First-principles data

compound, symmetry, case, functional, remark, result
Ti2Nb2C3, P-1, "Nb_Ti^{0} center, 28-atom supercell", SOGGA11, -, "near-Fermi-level density of states (DOS, window half-width ≈ 0.4 eV) 0.398 states/eV per atom"
Ni2CoCu5Al8, Amm2, -, MACE-MPA-0 (machine-learned potential), -, K0 142 GPa
Cs2HgBr, Cmcm, "(001)-oriented surface, film 5.2 angstroms in thickness", PET-MAD-S 1.6 (machine-learned potential), -, surface formation energy 0.20 J/m²
AgNi2GaF8, Cmmm, -, r2SCAN+rVV10, -, net spin moment 0.33 Bohr magnetons per atom
SrCuBi, R3m, "(11-20)-oriented surface, film 9.1 angstroms in thickness", DFT-HSE06, -, calculated energy gap 0.48 eV
MnFe2Co8Ni, Cmm2, "(010)-oriented surface, film 5.2 angstroms in thickness", HSE12, -, net spin moment 2.25 Bohr magnetons per atom
InGa5S6, P3m1, "Ge_In center, 1/4 substitution", r2SCAN+D3(BJ), -, lattice parameter a 3.619 angstrom; cell length c 23.55 angstrom; average bond length at the dopant site (4 nearest neighbors) 2.457 angstrom; change in average atomic volume -0.385 %
fcc NpH2, -, "(111)-oriented surface, film 14.8 angstroms in thickness", DFT-PBEsol, not the ground state, surface formation energy 1.11 J/m²
ordered Ba0.5Sr1.5SH2, Cm, -, DFT-PBEsol, -, mh* (harmonic average over directions) 0.562 m₀; isotropic shear modulus μ (Hill approximation) 25.54 GPa; Hill-averaged Young's modulus 63.81 GPa; highest Gamma-point phonon wavenumber of the calculated cell 856.9 1/cm; formation energy referenced to the P-3m1 phases of Ba2SH2 and Sr2SH2 10.10 meV/atom; Voigt-Reuss-Hill Poisson ratio ν_VRH 0.249
Zn2ZrGe2, Cmcm, "(001) surface, 5.7 Å film", DFT-r2SCAN, -, mean nearest-neighbor separation 2.641 angstrom; slab thickness between the outermost nuclei 4.247 angstrom; shortest nearest-neighbor distance 2.549 angstrom
Sc3InS, R-3m, "Zn_In center, 1/7 substitution", DFT-r2SCAN, -, substitutional energy 1.15 eV
V3Mo5N8, P2/m, "Vac_N^{0} center (site 3 of 4), 32-atom supercell", optB88-vdW, -, "near-Fermi-level density of states (DOS, window half-width ≈ 0.4 eV) 0.417 states/eV per atom"